{"formula": "V2Pd3Au3", "sg": "Fmmm", "xc": "LDA", "remark": "doubtful: it includes the strain energy of another functional's geometry", "mixing enthalpy with respect to Pm-3m VPd₃ and Pm-3m VAu₃ [meV atom⁻¹]": -8.217}